Simulation summary

GGA-PBEsol predicts that a two-dimensional structure of Ga6TeSe2S3 (remark: doubtful) has an ionization energy of 5.87 eV.